Calculated properties

Calculations on MnFe2Pt4Ni5 (Pmm2) with DFT (PBE) yield a magnetic moment per atom of 1.17 μB per atom. With MACE-MPA-0 (machine-learned potential), we obtain for SnGe (P63mc) an average volume per atom of 28.6 Å^3/atom. Calculations on ZnB4Sn (Pmmm, No. 47) with r2SCAN meta-GGA yield an average volume per atom of 10.6 Å^3/atom. With r2SCAN meta-GGA, we obtain for NaAuO (Cmme, No. 67) a B0 of 48 GPa. Calculations on YPd3Ge (P4mm, No. 99) (+2% equibiaxial strain in (001)) with r2SCAN meta-GGA yield an average volume per atom of 18.5 Å^3/atom. With r2SCAN meta-GGA, we obtain for Nb4WC5 (R-3m, No. 166) an average DOS within approximately ±0.2 eV of the Fermi level of 0.436 states/eV per atom. Experiment gives Si (Fd-3m) a transverse speed of sound of 5.33 km/s. Experiment gives Si (diamond, Fd-3m) a Debye temperature of 658 K. Calculations on silicon (C2/m, No. 12) with r2SCAN meta-GGA yield a S-wave velocity of the polycrystalline material of 5.151 km s⁻¹ and an elastic-constant Debye temperature TD of 615.2 K. Calculations on AlIn3PSb3 (R3m, No. 160) with DFT-LDA yield a B0 of 53 GPa. Calculations on a sheet of PbHgBr4 with PET-OMat-S (machine-learned potential) yield a heat of formation of -0.81 eV atom⁻¹. Calculations on a sheet of ordered W0.5Mo0.5Se2 (biaxially strained in plane by +2%) with HSE06 hybrid DFT yield a theoretical minimum direct band gap of 1.741 eV. Experimentally, unstrained KMnF3 (perovskite, Pm-3m) has an ordered moment of 5 μB (for Mn). With DFT (PBEsol), we obtain for cubic potassium manganese fluoride (-1% equibiaxial strain in (001)) a maximum site-projected spin moment of 4.360 μ_B, a strain energy Es of 1.558 meV atom⁻¹ and an average in-plane stress (tensile positive) of -1.454 GPa. Calculations on ordered Mg0.5Hg0.5Te (P4/mmm, No. 123) with MACE-MPA-0 (machine-learned potential) (remark: without LO-TO splitting) yield an ω_max(Γ) of 101 1/cm. With r2SCAN meta-GGA, we obtain for K3Cu3As2 (R-3m) (-1.5% biaxial strain in the (0001) plane) a theoretical bandgap of 1.36 eV. Calculations on cubic rhenium trioxide (Pm-3m, No. 221) with DFT-LDA yield an average DOS within approximately ±0.2 eV of the Fermi level of 0.206 states/eV per atom and an average vF of 9.124 10⁵ m/s. With PBE0@PBE, we obtain for SnGe3Se4 (Pm) a theoretical bandgap of 1.72 eV. Calculations on SrFI (P63/mmc) with revPBE yield an average volume per atom of 28.2 Å^3/atom.